compound & system & method & remark & interaction energy (1 Å apart) [eV] & interaction energy (1.1 Å apart) [eV] & interaction energy (1.2 Å apart) [eV] & interaction energy (1.3 Å apart) [eV] & interaction energy (1.4 Å apart) [eV] & interaction energy (1.5 Å apart) [eV] \\
\hline
an isolated pair of neutral K and Ta atoms & lowest electronic state found, relative to the separate atoms & scalar-relativistic Hartree-Fock & not checked against measurements; lacks spin-orbit coupling, which matters here & 151.7 & 101.2 & 68.58 & 47.38 & 33.11 & 23.28 \\
single gas-phase pair of neutral Be and Au atoms & lowest state found, E(AB) − E(A) − E(B) & scalar-relativistic MP2 & not checked against measurements & 40.83 & 24.82 & 14.80 & 8.369 & 4.184 & 1.454 \\